Computed values

* NaTiS2 [P-3m1]: HSE06 formation energy -1.47 eV/atom
* tetragonal AlCu2GaN2Sr2 [P4mm], superlattice period 1 + 1: r2SCAN formation energy -0.55 eV/atom
* Pt2B [P4/mmm]: RPA@r²SCAN formation energy -0.05 eV/atom
* Rb2AgAuC4 [P-4m2], 2 + 2 superlattice: PBEsol formation energy 0.36 eV/atom
* trigonal AgAlS2 [P3m1]: PBEsol formation energy -0.74 eV/atom
* BaSrCa4SeTe5 [Cm], 1 + 1 superlattice: PBEsol formation energy -1.72 eV/atom
* tetragonal Au2BaGa2 [P4/nmm]: WC formation energy -0.60 eV/atom
* anti-CdI2-type OTi2: SevenNet-0 (machine-learned potential) formation energy -1.85 eV/atom